DFT results

Hf2Pt2In in P4/mbm / DFT (PBE) / calculated energy gap 0.00 eV
K3TiS4 in P-421c / r²SCAN+rVV10 / enthalpy of formation -1.33 eV atom⁻¹
O3-type NaRuO2 / r²SCAN+rVV10 / enthalpy of formation -1.33 eV atom⁻¹
Cr1 O8 Ti2 V1 in #65 / r2SCAN meta-GGA / calculated energy gap 0.62 eV
As2 Fe4 Ta1 in #136, double counting: fixed, kelvin: 600 / PBEsol+DMFT at 600 K with a fixed double counting / magnetic-ion contribution to the states at the poorer edge of the DMFT gap (0 if there is no gap or a wide band sets it) 0.0 %
LiYCu2As2 in P-3m1 / r2SCAN meta-GGA / compression modulus 84 GPa
Li5Zn2Ge2 in P-3m1, no spin / r2SCAN meta-GGA / G 44 GPa / modulus of elasticity in tension 102 GPa
Bi1 Ca1 Rb1 in #129 / r²SCAN+rVV10 / G 10 GPa / modulus of elasticity in tension 24 GPa